DFT results

[DFT-LDA] cobalt boride (CoB) (Cmcm): density of electronic states g(E) within roughly 0.2 eV on either side of the Fermi level = 0.339 states/eV per atom, average Fermi velocity = 3.330 10⁵ m/s
[r²SCAN] ZrGeS3Te (P3m1), on the lattice of ZrSnS3Te: density of electronic states g(E) within roughly 0.2 eV on either side of the Fermi level = 0.161 states/eV per atom
[r²SCAN+SOC] Y3PdZn2 intermetallic (P-3m1): density of electronic states g(E) within roughly 0.2 eV on either side of the Fermi level = 0.515 states/eV per atom
[AM05] NiAuAg2 intermetallic (R3m): density of electronic states g(E) within roughly 0.2 eV on either side of the Fermi level = 0.626 states/eV per atom, average Fermi velocity = 4.987 10⁵ m/s, spin polarization near the Fermi level = -31.11 %, largest atomic spin magnetic moment = 0.283 Bohr magnetons
[TM] Cu2Al3 (P-3m1): density of electronic states g(E) within roughly 0.2 eV on either side of the Fermi level = 0.238 states/eV per atom
[WC] NbGeP (P4/nmm): density of electronic states g(E) within roughly 0.2 eV on either side of the Fermi level = 0.288 states/eV per atom
[r²SCAN] Ti2ZnN MAX phase, uniaxial strain ε = +1.2% along [1-100]: density of electronic states g(E) within roughly 0.2 eV on either side of the Fermi level = 0.468 states/eV per atom, E_strained − E_unstrained = 1.524 meV/atom, uniaxial stress (tension positive) = 3.346 GPa
[WC] Pt5Au intermetallic (P4/mmm): density of electronic states g(E) within roughly 0.2 eV on either side of the Fermi level = 1.497 states/eV per atom
[r²SCAN] Hf2BSe (R3m): density of electronic states g(E) within roughly 0.2 eV on either side of the Fermi level = 0.383 states/eV per atom, average Fermi velocity = 4.579 10⁵ m/s, intraband plasma frequency ω_p (isotropic average) = 3.686 eV, unscreened plasma energy in the basal plane = 4.270 eV, c-axis Drude plasma frequency = 2.074 eV, directionally averaged resistivity–mean free path product = 17.52 10⁻¹⁶ Ω m²
[DFT-LDA] TaMn intermetallic (Pm-3m): density of electronic states g(E) within roughly 0.2 eV on either side of the Fermi level = 0.272 states/eV per atom, average Fermi velocity = 6.773 10⁵ m/s
[SG4] HfZr3Ga4 intermetallic (Cm): density of electronic states g(E) within roughly 0.2 eV on either side of the Fermi level = 0.574 states/eV per atom
[AM05] NbTa2W3 intermetallic (P2/m): density of electronic states g(E) within roughly 0.2 eV on either side of the Fermi level = 0.758 states/eV per atom
[WC] Ti3MoCu2 intermetallic (P4/mmm): density of electronic states g(E) within roughly 0.2 eV on either side of the Fermi level = 1.177 states/eV per atom
[r²SCAN] Sc2SiAl (Pmma), on the lattice of Sc2GaAl: density of electronic states g(E) within roughly 0.2 eV on either side of the Fermi level = 0.756 states/eV per atom
[HSE06+D3(BJ)] HfTe2 (P63mc): density of electronic states g(E) within roughly 0.2 eV on either side of the Fermi level = 0.194 states/eV per atom
[HSE] TaTiW2 intermetallic (Fm-3m): density of electronic states g(E) within roughly 0.2 eV on either side of the Fermi level = 0.990 states/eV per atom, average Fermi velocity = 6.202 10⁵ m/s, shear modulus (VRH average) = 60.10 GPa, modulus of elasticity (Hill average) = 165.8 GPa, elastic constant C11 = 301.3 GPa, elastic constant C12 = 193.3 GPa
[r²SCAN+D4] strontium copper zinc oxide (Sr2CuZnO4) (P4/mmm), (001) biaxial strain, ε_∥ = +2%, ε_⊥ = 0: density of electronic states g(E) within roughly 0.2 eV on either side of the Fermi level = 0.090 states/eV per atom, E_strained − E_unstrained = 8.742 meV/atom, mean biaxial stress (tension positive) = 4.244 GPa
[OFR2] PdAg (Pm-3m) (remark: doubtful: the average over energy may be far from the value at the Fermi level itself, and can even change the other way): density of electronic states g(E) within roughly 0.2 eV on either side of the Fermi level = 0.688 states/eV per atom
[BLYP] TaW4Nb intermetallic (P-3m1): density of electronic states g(E) within roughly 0.2 eV on either side of the Fermi level = 0.465 states/eV per atom
[HSE] YScCu2 intermetallic (P4/mmm): density of electronic states g(E) within roughly 0.2 eV on either side of the Fermi level = 0.500 states/eV per atom, average Fermi velocity = 5.740 10⁵ m/s, shear modulus (VRH average) = 36.06 GPa, modulus of elasticity (Hill average) = 93.52 GPa, elastic constant C11 = 118.9 GPa, elastic constant C12 = 50.22 GPa
[GGA-PBEsol] yttrium palladium silicide (YPd5Si) (P4/mmm): density of electronic states g(E) within roughly 0.2 eV on either side of the Fermi level = 0.145 states/eV per atom, shear modulus (VRH average) = 64.54 GPa, modulus of elasticity (Hill average) = 171.0 GPa, elastic constant C11 = 232.9 GPa, elastic constant C12 = 150.0 GPa, elastic constant C13 = 110.7 GPa
[HSE] BaFe2C2 (I4/mmm): density of electronic states g(E) within roughly 0.2 eV on either side of the Fermi level = 0.215 states/eV per atom, shear modulus (VRH average) = 79.81 GPa, modulus of elasticity (Hill average) = 199.8 GPa, elastic constant C11 = 391.1 GPa, elastic constant C12 = 73.74 GPa, elastic constant C13 = 43.63 GPa
[WC] AgHfPd2 (P4/mmm): density of electronic states g(E) within roughly 0.2 eV on either side of the Fermi level = 0.315 states/eV per atom, average Fermi velocity = 6.586 10⁵ m/s
[HSE] strontium lanthanum silver antimonide (SrLaAg2Sb2) (P-3m1): density of electronic states g(E) within roughly 0.2 eV on either side of the Fermi level = 0.317 states/eV per atom